{"formula": "PdFeB2", "sg": "Imma", "case": "spins alternating (110) planes", "xc": "GGA-PBEsol", "density [g/cm³]": 8.576, "mean distance to the nearest neighbour [Å]": 1.987}
{"formula": "RuNbTi2N4", "sg": "P-6m2", "xc": "r²SCAN", "density [g/cm³]": 7.092, "mean distance to the nearest neighbour [Å]": 2.124, "lattice constant a [Å]": 2.924, "lattice constant c [Å]": 10.93, "mean distance from the Nb site to its 6 nearest neighbours [Å]": 2.200}
{"formula": "Sn3Ni2Au", "sg": "P63/mmc", "xc": "r²SCAN", "density [g/cm³]": 9.928, "mean distance to the nearest neighbour [Å]": 2.572, "lattice constant a [Å]": 4.077, "lattice constant c [Å]": 15.58, "mean distance from the Ni site to its 8 nearest neighbours [Å]": 2.610}
{"formula": "TiW", "sg": "P4/mmm", "xc": "r²SCAN", "density [g/cm³]": 12.10, "mean distance to the nearest neighbour [Å]": 2.744}
{"formula": "MoCr2Te6", "sg": "C2/m", "xc": "r2SCAN+rVV10", "remark": "doubtful", "density [g/cm³]": 6.770, "mean distance to the nearest neighbour [Å]": 2.690, "lattice constant a [Å]": 17.18, "lattice constant b [Å]": 3.636, "lattice constant c [Å]": 8.050, "β of the conventional cell [°]": 109.6}
{"formula": "Zn3NiMn2", "sg": "P4/mmm", "xc": "GGA-PBEsol", "density [g/cm³]": 8.165, "mean distance to the nearest neighbour [Å]": 2.534, "lattice constant a [Å]": 2.700, "lattice constant c [Å]": 10.17, "mean distance from the Zn site to its 12 nearest neighbours [Å]": 2.603}
{"formula": "HfLi2K2S4", "sg": "C2/m", "xc": "HSE", "density [g/cm³]": 3.432, "mean distance to the nearest neighbour [Å]": 2.567, "lattice constant a [Å]": 14.34, "lattice constant b [Å]": 3.865, "lattice constant c [Å]": 7.420, "β of the conventional cell [°]": 110.2}
{"formula": "Ag2NiSn", "sg": "P3m1", "xc": "r²SCAN", "density [g/cm³]": 9.307, "mean distance to the nearest neighbour [Å]": 2.661, "lattice constant a [Å]": 3.089, "lattice constant c [Å]": 8.487, "mean distance from the Ni site to its 12 nearest neighbours [Å]": 2.848}
{"formula": "Zn2HgS2Te", "sg": "Cm", "xc": "GGA-PBEsol", "density [g/cm³]": 6.076, "mean distance to the nearest neighbour [Å]": 2.406, "lattice constant a [Å]": 13.39, "lattice constant b [Å]": 4.071, "lattice constant c [Å]": 5.782, "β of the conventional cell [°]": 114.9}
{"formula": "Pd4Zr2HfGe2Si2", "sg": "Immm", "xc": "r²SCAN", "density [g/cm³]": 9.065, "mean distance to the nearest neighbour [Å]": 2.584, "lattice constant a [Å]": 4.002, "lattice constant b [Å]": 6.802, "lattice constant c [Å]": 13.30, "mean distance from the Pd site to its 10 nearest neighbours [Å]": 2.718}
{"formula": "Al7P5Sb2", "sg": "R3m", "xc": "r²SCAN", "density [g/cm³]": 3.050, "mean distance to the nearest neighbour [Å]": 2.406, "lattice constant a [Å]": 4.005, "lattice constant c [Å]": 69.03, "mean distance from the Al site to its 4 nearest neighbours [Å]": 2.461}
{"formula": "V3Cr2Al", "sg": "P4/mmm", "xc": "r²SCAN", "density [g/cm³]": 6.108, "mean distance to the nearest neighbour [Å]": 2.505, "lattice constant a [Å]": 2.969, "lattice constant c [Å]": 8.753, "mean distance from the Cr site to its 14 nearest neighbours [Å]": 2.700}
{"formula": "Au5CaGe2", "sg": "Immm", "xc": "r²SCAN", "density [g/cm³]": 12.15, "mean distance to the nearest neighbour [Å]": 2.590, "lattice constant a [Å]": 4.274, "lattice constant b [Å]": 7.257, "lattice constant c [Å]": 10.31, "mean distance from the Ge site to its 7 nearest neighbours [Å]": 2.689}
{"formula": "Au4Lu", "sg": "C2/m", "xc": "GGA-PBEsol", "density [g/cm³]": 17.75, "mean distance to the nearest neighbour [Å]": 2.926, "lattice constant a [Å]": 9.381, "lattice constant b [Å]": 4.093, "lattice constant c [Å]": 6.630, "β of the conventional cell [°]": 135.0}
{"formula": "YbKO2", "sg": "R-3m", "experimental value": "density 6.54 g/cm³ (α-NaFeO2 type, powder, directly measured, not X-ray density), a = 3.39, c = 18.49 Å (α-NaFeO2 type, X-ray powder diffraction)", "xc": "HSE", "density [g/cm³]": 6.656, "mean distance to the nearest neighbour [Å]": 2.378, "lattice constant a [Å]": 3.372, "lattice constant c [Å]": 18.55, "mean distance from the K site to its 6 nearest neighbours [Å]": 2.769}
{"formula": "GaAlSTeSe", "sg": "P1", "case": "P1 order with 36% unlike pairs", "xc": "HSE", "density [g/cm³]": 4.150, "mean distance to the nearest neighbour [Å]": 2.336, "lattice constant a [Å]": 6.912, "lattice constant b [Å]": 8.025, "lattice constant c [Å]": 10.52}